Computed values

RPBE//r2SCAN+rVV10 run on otherwise clean Si(001)-2×1, reaction SiH2Cl* → SiHCl* + H* (decomposition of an adsorbed fragment; the group's H moves to a surface Si atom that is bonded to its site, and its Si atom bonds to a surface Si atom that is bonded to its site) at neighbouring atoms of two dimers in one row (Si-SiH2Cl and Si-Cl), 2.36 nm² cell (remark: not checked against measurements; a bare dimer is flat rather than buckled in some state; a structure isn't fully relaxed; its electronic state is in doubt) finished: reaction energy for forming the product at the most favorable site found = -0.75 eV
r2SCAN+rVV10 run on clean TiN(100), etch step *NH2 + *NH → *N + NH3(g) (NH3 forming from NH2 and a neighbouring NH; once the site has reacted with 3 HCl), 1.16 nm² cell (remark: not checked against measurements; its electronic state is in doubt; the initial surface has a lower form; the initial surface may have a lower form) finished: ΔE to the adsorbed final state, prior to desorption = -1.57 eV
r2SCAN+rVV10 run on Ru (0001), bare, reaction C6H13S* + H2O → HexSH + OH* at a full inhibitor layer of hexanethiol (bound by HexSH → C6H13S* + ½ H2; 5.7 per nm²), 1.57 nm² cell (remark: this method missed its lab check on layers' densities and losses) finished: reaction energy to the adsorbed products, relative to the separated reactants = 0.82 eV, net reaction energy with reactants and products at infinite separation = 2.58 eV, net reaction energy with reactants and products at infinite separation and the surface annealed = 2.25 eV, energy required to desorb the gaseous product = 1.76 eV
rev-vdW-DF2 run on dissociation of CH₃NH₂* into CH₂NH₂* and H* on Si-terminated hexagonal MoSi₂(10-11) (remark: not checked against measurements; the surface itself rearranges) finished: reaction energy relative to isolated adsorbed species, without coadsorbate interactions = 0.07 eV
r2SCAN+rVV10//rev-vdW-DF2 run on HCOOH* dissociation into HCO* and OH* on Co(0001) (remark: not checked against measurements) finished: reaction energy relative to isolated adsorbed species, without coadsorbate interactions = -0.60 eV
HSE06-D3(BJ)//r2SCAN+rVV10 run on Si0.5Ge0.5(100)-(2×1), with one H on each dimer atom, etch step (*Si)Si(OH)3 + H2O(g) + H2O(g) → *SiH + H2O(g) + Si(OH)4(g) (H2O breaking the last Si-Si back bond, with a second H2O as the proton's relay; once the site has reacted with 2 H2O), at the Si that starts bonded to O at 1.63, O at 1.64, O at 1.65 and Si at 2.36 Å, whose 2.36 Å bond breaks, 1.22 nm² cell (remark: not checked against measurements; may include the relief of strain in an etched pit; one random arrangement of the alloy) finished: reaction energy ΔEr (free reactants → free products) = -0.92 eV, adsorbed product complex energy with respect to the isolated reactants = -1.71 eV, total desorption energy of the two gaseous products = 0.78 eV
PBE0-D3(BJ) on r2SCAN+rVV10 geometries run on organosilicate glass (SiCOH) with two methyl groups to three Si (modelled as Si27C18O45H54), reaction Si-CH3 + H2O → Si-OH + CH4 of one molecule with one Si-CH3 bond, at one 1.84 Å bond picked as typical, with the attacked Si bonded to 3 O and 1 C, and the leaving C to 3 H and 1 Si at angles of 109°, 110° and 113° to the bond (remark: the same calculation in r2SCAN+rVV10 missed its lab check on reaction energies; the glass is a bond-switching model) finished: energy change on reaction (starting from the free gas and the empty glass, by-product lost to the gas phase, negative if energetically favoured) = -1.05 eV
optB88-vdW//rev-vdW-DF2 run on reaction B2* → 2 B* on Al-terminated θ-CuAl2(001) (remark: not checked against measurements) finished: reaction energy relative to isolated adsorbed species, without coadsorbate interactions = 0.17 eV
r2SCAN+rVV10//rev-vdW-DF2 run on surface reaction BH₂F_ads → BH₂_ads + F_ads on single-crystal Mo(111) (remark: not checked against measurements) finished: reaction energy relative to isolated adsorbed species, without coadsorbate interactions = -0.61 eV
RPBE//rev-vdW-DF2 run on surface reaction SiH₂OCH(CH₂N(CH₃)₂)(CH₃)(ads) → SiHOCH(CH₂N(CH₃)₂)(CH₃)(ads) + H(ads) on Cu(111) (remark: not checked against measurements) finished: reaction energy relative to isolated adsorbed species, without coadsorbate interactions = -0.07 eV
rev-vdW-DF2 run on SiBrCl* → SiCl* + Br* on the Si-terminated TaSi₂(10-12) surface (remark: not checked against measurements) finished: reaction energy relative to isolated adsorbed species, without coadsorbate interactions = -0.84 eV
HSE06-D3(BJ)//r2SCAN+rVV10 run on H/Ge(001)-(2×1), H-covered everywhere but the reaction site, reaction SiH2(g) → SiH2* (addition to dangling bonds; the Si atom bridges the two sites) at the two atoms of one dimer (bare Ge and bare Ge), 2.56 nm² cell (remark: not checked against measurements; a structure isn't fully relaxed) finished: product energy referenced to the separated reactants = -3.28 eV
rev-vdW-DF2 run on NO* dissociation to N* and O* on the Si-terminated CoSi₂(111) surface (remark: not checked against measurements; the surface itself rearranges) finished: reaction energy relative to isolated adsorbed species, without coadsorbate interactions = -1.36 eV
optB88-vdW//rev-vdW-DF2 run on the reaction WCl5* + AlH3Cl* → WHCl5* + AlH2Cl* on W(110) (remark: this method puts whole depositions too far uphill; a pose with a barely broken bond is lower) finished: reaction energy relative to isolated adsorbed species, without coadsorbate interactions = 1.06 eV
rev-vdW-DF2 run on reaction Rh(acac)2* + O* → Rh(acac)* + CH3C(O)2CHC(CH3)O* on Rh(211), acac: acetylacetonate (remark: this method puts whole depositions too far uphill) finished: reaction energy relative to isolated adsorbed species, without coadsorbate interactions = 0.40 eV
rev-vdW-DF2//r2SCAN+rVV10 run on α-cristobalite SiO₂(101) surface with a single-silanol density of 4.9 nm⁻², reaction O-SiH(NMe2)2* + O → O-SiH(NMe2)(NMeCH2)* + OH (hydrogen abstraction by a radical; following O-H* + SiH(NMe2)3 → O-SiH(NMe2)2* + HNMe2; the grafted Si is bonded to one O of the surface), 1.63 nm² cell (remark: not checked against measurements) finished: net reaction energy including product desorption, from separated reactants to separated products = -0.65 eV, energy of reaction from isolated reactants to isolated products, at the best site identified = -0.72 eV